According to PBE, ZrTa2W3C6 in Cm, no. 8 ([010] axis strained uniaxially by +0.8%) has a density of states within about 0.4 eV of the Fermi level of 0.376 states/eV per atom, an energy relative to the unstrained cell of 0.837 meV/atom and a uniaxial stress, positive in tension of 3.298 GPa.
At the PBE level, In2B4N5As in Cm, no. 8 (remark: doubtful) shows a density of states within about 0.4 eV of the Fermi level of 0.113 states/eV per atom.